Simulation summary

DFT-PBEsol predicts that vanadium nitride (V₆N) (P-31m) (in the Mn₆N lattice) has a computed energy gap of 0.00 eV. DFT-PBEsol predicts that MgCdZn4Te6 (P3m1) (remark: without LO-TO splitting) has a highest Γ-point phonon frequency of 283 cm⁻¹. PET-OMAD-S (machine-learned potential) gives Nb₂CrRu intermetallic (Fm-3m) a V/N of 14.9 A^3/atom. DFT (r2SCAN) gives calcium zirconium iron oxide (Ca₂ZrFeO₆) (Fm-3m) (in the Ba₂ZrFeO₆ lattice) a DOS within ~0.2 eV of EF of 0.157 states/eV per atom, a spin polarization around the Fermi energy of 100 % and a highest spin magnetic moment among all atomic sites of 3.509 μB. DFT (r2SCAN) gives calcium titanium nitride (CaTiN₂) (I-42d) (in the CaSnN₂ lattice) a min. optical phonon freq. at Γ (imag. as negative) of 74.21 cm⁻¹, an average electronic part of the relative permittivity of 6.421 and a long-wavelength index of refraction (isotropic average) of 2.534. DFT-PBEsol gives lead indium oxide (Pb₃InO) (Pm-3m) a V/N of 24.8 A^3/atom. DFT-PBEsol gives Rb₂K₂OBr₂ (I4/mmm) (remark: without LO-TO splitting) a highest Γ-point phonon frequency of 261 cm⁻¹. DFT (r2SCAN) gives MnCo₄Tl₂In intermetallic (Pmmm) (remark: doubtful) a min. optical phonon freq. at Γ (imag. as negative) of 41.42 cm⁻¹.